migration of the aluminum self-interstitial along the Σ3 (112) symmetric grain boundary ([1-10] tilt axis) in CsCl-type RhAl by RPBE (remark: not checked against measurements) → segregation energy relative to the same defect in bulk RhAl (negative = favourable) -2.46 eV